Computed values

According to HSE06, NbIrCo2 [P4/mmm] has a DOS within ~0.2 eV of E$_{F}$ of 0.310 states/eV per atom, an average v$_{F}$ of 5.366 10⁵ m/s, an arithmetic mean of the Voigt and Reuss shear moduli of 178.8 GPa, an E$_{Hill}$ of 445.3 GPa, a C11 of 487.6 GPa and a C12 of 232.9 GPa.

At the LAK level, Sc2IrZn [Fm-3m] shows a DOS within ~0.2 eV of E$_{F}$ of 0.502 states/eV per atom and an average v$_{F}$ of 5.424 10⁵ m/s.